AgOF [P-1] was studied in G₀W₀@HSE06, where its least direct gap within one spin by G0W0 from HSE06 equals 3.23 eV, its splitting of the conduction edge between the spins by G0W0 from HSE06 equals 0.00 eV, its band gap by G0W0 from HSE06 equals 3.00 eV and its splitting of the valence edge between the spins by G0W0 from HSE06 equals 0.00 eV.